Calculated properties

## unsupported (101) slab of rutile GeO2 (space group P42/mnm) containing 6 cation layers, double-sided adsorption, 2 HF per side per (2×1) cell of 46 Å²
PBEsol on r²SCAN+rVV10 geometries results
remark: not checked against measurements; sensitive to the arrangement of H
magnitude of the vacuum potential step across the slab: 0.00 eV